{"formula": "InAlN2", "sg": "I-42d", "xc": "r2SCAN meta-GGA", "largest shear thickness coupling k2 [%]": 3.1, "largest clamped film e31f [C/m²]": 0.63, "largest harvesting figure [GPa]": 4.2}